Relaxed structures from a DFT study of gaseous TeMe(OSiMe3); name: methyl(trimethylsiloxo)tellurium

They can include metastable forms and fragments. An ion may have rearranged or come apart. Learned potentials proposed many of the starting structures.

The neutral form of TeMe(OSiMe3) (4 C, 12 H, 1 O, 1 Si and 1 Te atoms, singlet), relaxed in ωB97X-D3(BJ):
19
pbc="F F F"
Te -1.955 1.727 0.261
C -2.495 0.637 1.986
H -1.908 1.001 2.839
H -2.331 -0.437 1.834
H -3.563 0.824 2.172
C 2.448 0.087 0.088
Si 0.654 0.087 -0.42
C 0.489 0.366 -2.259
C -0.158 -1.533 0.042
O -0.049 1.342 0.413
H 2.549 -0.065 1.174
H 2.926 1.046 -0.166
H 3.001 -0.717 -0.424
H 0.989 -0.438 -2.822
H 0.947 1.323 -2.556
H -0.569 0.383 -2.566
H -0.081 -1.723 1.124
H 0.329 -2.371 -0.483
H -1.224 -1.539 -0.238

The cation of TeMe(OSiMe3) (4 C, 12 H, 1 O, 1 Si and 1 Te atoms, charge +1, doublet), relaxed in ωB97X-D3(BJ):
19
pbc="F F F"
Te 2.33 0.093 0.375
C 2.843 0.285 2.385
H 2.391 1.211 2.766
H 3.939 0.326 2.462
H 2.446 -0.588 2.922
C -1.739 1.483 -0.353
Si -0.747 -0.066 -0.52
C 0.162 -0.181 -2.14
C -1.658 -1.613 -0.088
O 0.5 0.071 0.695
H -2.166 1.572 0.658
H -1.136 2.38 -0.558
H -2.576 1.469 -1.07
H -0.575 -0.271 -2.956
H 0.761 0.718 -2.362
H 0.808 -1.073 -2.208
H -1.008 -2.5 -0.139
H -2.085 -1.552 0.925
H -2.491 -1.765 -0.794

The anion of TeMe(OSiMe3) (4 C, 12 H, 1 O, 1 Si and 1 Te atoms, charge -1, doublet), relaxed in ωB97X-D3(BJ):
19
pbc="F F F"
Te -2.491 1.588 0.049
C -2.51 0.694 1.982
H -1.832 1.267 2.627
H -2.152 -0.341 1.913
H -3.533 0.71 2.389
C 2.454 0.013 0.082
Si 0.605 0.171 -0.324
C 0.52 0.416 -2.202
C -0.131 -1.547 -0.001
O -0.067 1.343 0.527
H 2.595 -0.197 1.156
H 2.98 0.955 -0.147
H 2.933 -0.799 -0.494
H 1.048 -0.388 -2.746
H 0.975 1.381 -2.484
H -0.531 0.43 -2.536
H -0.027 -1.819 1.064
H 0.37 -2.325 -0.604
H -1.205 -1.552 -0.251
